Simulation summary

At the RPBE//rev-vdW-DF2 level, the reaction 1/2 [CoCl2]2(g) + Si2Cl6(g) → Co(s) + 2 SiCl4(g) (remark: this method missed its lab check, putting depositions too far uphill) shows an electronic reaction energy of -1.89 eV, a reaction free energy with each gas at 1 bar (200 °C) of -1.95 eV, a reaction free energy with each gas at 1 bar (300 °C) of -1.95 eV and a reaction free energy with each gas at 1 bar (400 °C) of -1.96 eV.
At the HSE06 level, hydrogen interstitial (H_i) in amorphous In-W oxide with In:W = 5:1 (165-atom model no. 6) (remark: a learned potential made the glass; the activation energy is too high, to judge by measurements on In-Ga-Zn oxides) shows a long-range migration barrier from the deepest site (charge +1) of 1.59 eV.
At the r2SCAN on HSE06 geometries level, a Hf dopant on an Al site complexed with an Al vacancy in theta-Al$_{2}$O$_{3}$ (charge +1, spin 3/2, on the Al site with 4 O at a mean 1.77 Å and the Al site with 4 O at a mean 1.77 Å, about Cs symmetry, nucleus: Hf with 6 O at 1.98 to 2.16 Å, part of the defect, 3.41 Å from the atom with the most spin) (remark: the ground state is unsure) shows a net spin on the atom (in its Voronoi cell) of -0.008 electrons.
At the HSE06 level, Ta at an interstitial site in ordered Ga$_{0.875}$Al$_{0.125}$As (F$\bar{4}$3m, no. 216) (ordered phase of the alloy) (remark: a lower state may be missing; this method missed its lab check) shows a highest stable charge of 2 e and a lowest stable charge of 0.00 e.